formula; space group; case; functional; DOS near EF (about ±0.4 eV) [states/eV per atom]
AuAg₁₂Sn₃; Amm2, No. 38; -; SOGGA; 0.292
BaNi4Au8; I4/mmm; neutral Ni interstitial, 26-atom cell; HSE12; 0.344
Ba₅La₃S₈; R3̄m, No. 166; Sr-on-Ba substitution (site 2 of 3), substituted fraction x = 1/10; hybrid DFT (HSE06); 0.279
Ti3VGe4Si4; C2; -; DFT (r2SCAN); 0.324
Zr₅Pb₃As; P6₃/mcm, No. 193; Zn-on-As substitution, substituted fraction x = 1/4; DFT (r2SCAN); 0.536
MgLa₂Al₇; P4̄m2, No. 115; Si-on-Al substitution (site 2 of 5), substituted fraction x = 1/28; r²SCAN+SOC; 0.445
TaPd; P4/nmm, No. 129; Sc-on-Ta substitution, substituted fraction x = 1/16; HISS; 0.329
Au₄Si; C222₁, No. 20; Sn-on-Si substitution, substituted fraction x = 1/6; r²SCAN+SOC; 0.167